First-principles data

At the r2SCAN+rVV10 with HSE06 band edges level, Ni(111) on Nb2O5(110) (B-type pentoxide structure) shows a Φ_Bn of 1.10 eV.